DFT results

- monoclinic SnP2O6 (C2, No. 5): r2SCAN+rVV10 theoretical density 3.74 g/cm3, energy above the convex hull of competing phases 21 meV atom⁻¹, cohesive energy 5.23 eV/atom; vs measured: SnP2O6 (amorphous): density = 3.38 g/cm³ (296 K)
- rhombohedral InF3 (indium fluoride) (R-3c, No. 167), (10-10) facet: band alignment in G0W0 (on r2SCAN's bands) ionization energy (G0W0) 13.21 eV, G0W0 electron affinity of the most stable surface 4.71 eV
- rhombohedral BaTh3Cu2Ge4 (barium thorium copper germanide) (R-3m, No. 166), (0001) facet: r²SCAN surface energy 0.90 J m⁻²
- tetragonal YOF: r²SCAN theoretical density 5.14 g/cm3, energy above the convex hull of competing phases 17 meV atom⁻¹, cohesive energy 6.81 eV/atom; vs measured: YOF (rhombohedral, R-3m): density = 5.23 g/cm³ (powder, X-ray density, X-ray diffraction)
- TlInBr4Cl2 (C2/m): r2SCAN+rVV10 magnetic moment per atom 0.00 μB/atom
- SiC: 4H-SiC with 1 C, 1 O and 1 P added, in charge state −1, structure f4385c: our DFT code (PBEsol) energy relative to the initial configuration 1.91 eV
- gate stack of NbN, 2.5 nm of HfO2 and 0.4 nm of interfacial SiO2 with 3 scandium atom(s) incorporated in the cap plane and 2 nitrogen atom(s) in the oxygen plane: PBE work of separation W_sep 4.29 J m⁻²
- (2/3 CN + 1/3 As)/3C-SiC(111) (C face): PBEsol (remark: counted from the hydrogen-terminated face) change in surface stress (Δf) -6.38 N/m
- three-coordinated O vacancy next to the Nb dopant in HfO2 (Δμ(O) = −3 eV): VASP (PBEsol, Makov-Payne) first-electron trap depth 1.94 eV, lattice relaxation energy for the first electron 0.990 eV, U value of the defect 0.297 eV, binding energy -0.505 eV
- orthorhombic Na2CdCl4 (sodium cadmium chloride) (Pbam, No. 55): r²SCAN magnetic moment per atom 0.00 μB/atom
- rhombohedral TbZrNi2Sb2 (terbium zirconium nickel antimonide) (R3m, No. 160), (0001) facet: PET-MAD machine learning force field (MLFF) energy of nondissociative CH4 adsorption at MLFF-relaxed geometries -0.28 eV, MLIP energy of adjacent coadsorbed CH4 fragments (MLIP-relaxed structures) -0.97 eV
- La5Sn3 (I4/mcm): PBE formation energy from the elements -0.70 eV/atom
- orthorhombic Cu3I2Cl(0 0 1) surface (Pnma, No. 62): r2SCAN+rVV10 ΔE_ads(CO) with the XC functional of this run -0.75 eV
- Rb4ZrO4 (P-421c): HSE06 calculated minimum direct band gap 4.55 eV
- trigonal Na3DyCl6 (sodium dysprosium chloride) (P-31c, No. 163), element: Na, temperature: 600, vacancies: 2: PET-OMat corrected by r2SCAN+rVV10, by classical dynamics (remark: an upper limit) log₁₀ D*(Na) (value or upper bound, 600 K, 2% Na vacancies, MD with a DFT-corrected MLIP) -6.15 cm²/s, log σ_ion (or upper bound) for Na at T = 600 K and 2% Na-site vacancy concentration -1.29 log₁₀ of S/cm
- CaHgO2 (R-3m): PBE0 average volume per atom 17.4 Å^3/atom
- trigonal YAuTe2 (yttrium gold telluride) (P3m1, No. 156): r²SCAN theoretical density 7.26 g/cm3, cohesive energy 4.00 eV/atom
- monoclinic InIO5 (C2/c, No. 15): HSE06+D3 formation energy from the elements -0.63 eV/atom
- LaNi2AsN (Cmcm): r²SCAN formation energy from the elements -0.83 eV/atom
- orthorhombic PtIrCl8 (platinum iridium chloride) (C222, No. 21): HSE06 calculated minimum direct band gap 2.46 eV
- tetragonal Sc-Pt-Hg compound Sc2Pt2Hg (P4mm, No. 99): r²SCAN average volume per atom 18.9 Å^3/atom
- orthorhombic La-Y-Pd compound LaY2Pd (Pnma, No. 62): r²SCAN theoretical density 5.87 g/cm3, energy above the convex hull of competing phases 12 meV atom⁻¹, cohesive energy 4.53 eV/atom, electronic DOS g(EF) 0.72 per eV per atom
- tetragonal NpO3 (neptunium oxide) (I4/mcm, No. 140): HSE06 calculated band gap 3.53 eV
- tetragonal Ca-Lu-Pd compound CaLuPd2 (P4/mmm, No. 123): r²SCAN average volume per atom 20.8 Å^3/atom
- tetragonal Ca-Sc-Ga compound CaScGa (I4/mmm, No. 139): PBE formation energy from the elements -0.37 eV/atom
- B2 MgAu (Pm-3m), (110) surface: RPBE RPBE energy barrier for NH3 dissociation from the molecularly adsorbed state 1.48 eV, RPBE activation energy for NH3 dissociation from the gas phase 1.00 eV, E_ads(dissociated NH3, adjacent fragments, RPBE) -0.09 eV, RPBE transition-state energy for NH3 dissociation 1.00 eV, ΔE_ads of undissociated NH3 at the RPBE level -0.48 eV
- tetragonal Cs3PtH5 (cesium platinum hydride) (P4/mbm, No. 127): r²SCAN formation energy from the elements -0.43 eV/atom
- tetragonal Pa-Ni-Ga compound PaNiGa5(1 1 2) surface (P4/mmm, No. 123): PET-MAD, on a structure that it relaxed and DFT didn't ΔE_ads of H* (MLFF energy, MLFF-optimised geometry) -0.33 eV, MLIP adsorption energy of CO (MLIP-relaxed structure) -1.51 eV, ΔE_H* − ΔE_CO* (ML potential, structure optimized with the same potential) 1.17 eV
- trigonal NdAlTeO6 (P312, No. 149): PBEsol average volume per atom 12.6 Å^3/atom
- hexagonal ScAuSi (scandium gold silicide) (P-6m2, No. 187), (10-12) facet: PBE surface energy 1.26 J m⁻²
- tetragonal Ru-Ga-Al compound Ru2Ga2Al (I4/mmm, No. 139): r²SCAN theoretical density 8.94 g/cm3, energy above the convex hull of competing phases 57 meV atom⁻¹, cohesive energy 4.86 eV/atom, electronic DOS g(EF) 0.35 per eV per atom
- triclinic ordered Rb0.375K0.625NbN2 (P1, No. 1): r²SCAN average volume per atom 19.0 Å^3/atom